Q: What does HSE06 on r2SCAN+rVV10 geometries give for F(O) substitutional point defect at the 180° domain wall with (010) wall plane in FE orthorhombic Pca2_1 HfO$_2$ (with the tetragonal pattern kept and the polar layers in register, charge +1, defect at (0.25, 0.75, 0.25) of the non-polar parent's cell, 3-fold O site, one defect per 53 Å² of wall, wall moving with oxygen staying in its cation tetrahedron) (remark: not checked against measurements)?
A: The total barrier to moving the same area of domain wall with no defect present is 0.254 eV.

Task: estimate the r2SCAN+rVV10 result for the reaction O-H* + MoO2Cl2 → O-MoO2Cl* + HCl at a full inhibitor layer of butylamine (bound by BuNH2 + OH* → C4H10N* + H2O; 3.6 per nm²), less one molecule per cell, on non-crystalline Al$_2$O$_3$ with 7.2 surface OH groups per square nanometer (1.11 nm² cell) (remark: not checked against measurements; an unconfirmed saddle; one patch of a glass that a learned potential made; the slab has a lower form).
Answer: transition-state energy referenced to the reactants at infinite separation -0.57 eV and energy barrier with respect to the adsorbed state 0.78 eV

Q: What does DD-RSH-CAM give for silver replacing zinc in ZnInGaO$_4$ (R3m) (remark: this method missed its lab check on levels)?
A: The zero-phonon line energy E$_{ZPL}$ for capture of an electron by the defect with charge +1 is 2.76 eV, the structural relaxation energy after a defect of charge +1 captures an electron is 0.90 eV, the mean phonon energy E$_{ph}$ for capture of an electron by the +1 charge state is 52 meV, the lower bound on the Huang–Rhys factor S for electron capture in charge state +1 is 17.2, the classical barrier height E$_b$ for radiationless electron capture at defect charge +1 is 0.97 eV and the photoluminescence peak energy for radiative recombination of a conduction-band electron with the defect in charge state +1 is 1.86 eV.

Q: What does r2SCAN+rVV10 give for 1T-HfSe$_2$ monolayer, free-standing, with one top-side Se point vacancy and one Ni atom (remark: not checked against measurements)?
A: The through-layer migration barrier for an atom landing on the upper face, relative to its landing site is 1.28 eV and the energy barrier for penetration through the sheet from below, measured from the landing site is 1.24 eV.

Q: What does hybrid DFT (HSE06) give for Ga on Sb's site in rhombohedral Sb2Te3 (R-3m) (with the pure elements as reservoirs) (remark: an unsure finite-size correction; not checked against measurements)?
A: The E$_{form}$ (E$_F$ at midgap) is -0.27 eV, the lowest-formation-energy charge state at midgap is -2 e, the charge-state 0 formation energy (E$_F$ at the VB maximum) is -0.08 eV, the charge-state -1 formation energy (E$_F$ at the VB maximum) is 0.04 eV and the charge-state -2 formation energy (E$_F$ at the VB maximum) is 0.16 eV.

Task: estimate the r2SCAN-D4//ωB97X-D3(BJ) result for the gas-phase dissociative electron attachment e⁻ + ZnCl(OPh) → Zn(OPh)⁻ + Cl (remark: not checked against measurements).
Answer: thermochemical threshold E$_{th}$(0 K) 2.19 eV

Q: What does DD-RSH-CAM give for Ag on Si's site in 4H-SiC (P63mc) (on the 2b site with 4 C neighbours at a mean 1.89 Å)?
A: The nearest-neighbour Ag–C distance, charge state +2 is 2.13 Å, the silver displacement from the lattice site in the +2 charge state is 0.03 Å, the nearest-neighbour Ag–C distance, charge state +1 is 2.13 Å, the silver displacement from the lattice site in the +1 charge state is 0.01 Å, the nearest-neighbour Ag–C distance, charge state 0 is 2.15 Å and the silver displacement from the lattice site in the 0 charge state is 0.01 Å.

Task: estimate the hybrid DFT (HSE06) result for I-for-Te substitution in a freestanding 2H-phase MoTe$_2$ monolayer (remark: the spin is unsure; may be a broken-symmetry spin state; such sites, shapes and spins missed their lab check).
Answer: N_↑ − N_↓ (q = -1) 2 μ_B